First-principles data

| Formula | Space group | Case | experimental value | Functional | Remark | Result |
|---|---|---|---|---|---|---|
| dhcp aluminum (0001) | P6_3/mmc | 11.8 Å thick | Al (Fm-3m): mean surface energy 1.14 J/m² (in ultra high vacuum or helium) | LDA | doubtful: it includes the strain energy of another functional's geometry | γ_surf 1.0 J/m2 |
| Ni2AlAs (100) | Pmn2_1 | 10.6 Å thick | - | PBE | - | density of states at the Fermi energy 0.496 states/eV per atom |